Calculated properties

r²SCAN+rVV10 gives the (10-10)-oriented 180° domain wall in AgI with the wurtzite structure (zigzag polarity-inversion boundary (IDB*), -3% strain along both axes perpendicular to the polar axis) (remark: this method missed its lab check) an interfacial expansion normal to the DW of -40 pm. r²SCAN+rVV10 gives the 180° domain wall on (10-10) in wurtzite AlP (the zigzag inversion boundary IDB*, at -3% biaxial strain across the polar axis) (remark: this method missed its lab check) an interfacial expansion normal to the DW of 5 pm. r²SCAN+rVV10 predicts that the (21-30)-oriented 180° domain wall in MgTe with the wurtzite structure (IDB*, kink density 1 per 2.5 cells, wall displacement via kink migration) (remark: this method missed its lab check) has an interfacial expansion normal to the DW of 9 pm. r²SCAN+rVV10 gives the 180° domain wall on (21-30) in wurtzite AlN (an IDB* with a kink every 2½ cells, whose step moves those kinks, at -1% biaxial strain across the polar axis) (remark: this method missed its lab check) an interfacial expansion normal to the DW of 3 pm. r²SCAN+rVV10 gives the (10-10)-oriented 180° domain wall in ZnO with the wurtzite structure (zigzag inversion domain wall, IDB* model) (remark: this method missed its lab check) an interfacial expansion normal to the DW of 7 pm. r²SCAN+rVV10 predicts that the (10-10)-oriented 180° domain wall in SiC with the wurtzite structure (zigzag polarity-inversion boundary (IDB*), +2% strain along both axes perpendicular to the polar axis) (remark: this method missed its lab check) has an interfacial expansion normal to the DW of 3 pm. r²SCAN+rVV10 predicts that the (21-30)-oriented 180° domain wall in InN with the wurtzite structure (kinked IDB*, kink spacing 2½ cells, migrating by kink motion, +2% biaxial strain perpendicular to the polar axis) (remark: this method missed its lab check; one structure has almost no gap) has an interfacial expansion normal to the DW of 7 pm. r²SCAN+rVV10 predicts that the 180° domain wall on (11-20) in wurtzite GaN (the armchair inversion boundary, at +4% biaxial strain across the polar axis) (remark: this method missed its lab check) has an interfacial expansion normal to the DW of 6 pm. r²SCAN+rVV10 predicts that the (10-10)-oriented 180° domain wall in BN with the wurtzite structure (zigzag polarity-inversion boundary (IDB*), -2% strain along both axes perpendicular to the polar axis) (remark: this method missed its lab check) has an interfacial expansion normal to the DW of 2 pm. r²SCAN+rVV10 predicts that the 180° domain wall on (31-40) in wurtzite CdSe (an IDB* with a kink every 3½ cells, whose step moves those kinks) (remark: this method missed its lab check) has an interfacial expansion normal to the DW of 12 pm. r²SCAN+rVV10 predicts that the 180° domain wall on (11-20) in wurtzite GaP (the armchair inversion boundary, at +3% biaxial strain across the polar axis) (remark: this method missed its lab check) has an interfacial expansion normal to the DW of 10 pm. r²SCAN+rVV10 gives the (11-20)-oriented 180° domain wall in MgSe with the wurtzite structure (armchair 180° wall, a-lattice strained biaxially by -3%, ⊥ Ps) (remark: this method missed its lab check) an interfacial expansion normal to the DW of 10 pm.